Q: What does SevenNet-0 (machine-learned potential) give for Hf3Fe3PbGe2 (space group No. 189)?
A: The formation energy is -0.34 eV atom⁻¹.